First-principles data

With B2GP-PLYP-D3(BJ)//ωB97X-D3(BJ), we obtain for gaseous SbClBr2 (name: dibromochloroantimony) (remark: not checked against measurements; an electronic state is unsure) a vertical electron affinity of 0.55 eV. With DFT-HSE06, we obtain for model 2 of the a-SiO2/a-InGaZnO4 interface with a nearby O vacancy and added F (within non-crystalline InGaZnO4, 3.4 Å from interface no. 2) (remark: one site in one model; includes a wider rearrangement of the stack; a lower structure may be missing; not checked against measurements) a passivation reaction energy (negative if exothermic) exchanging atoms with F2 molecules (Fermi level at mid-gap of amorphous InGaZnO4) of -3.86 eV and a passivation reaction energy (negative if exothermic) from HF, releasing 1/2 H2 (Fermi level at mid-gap of amorphous InGaZnO4) of -0.95 eV.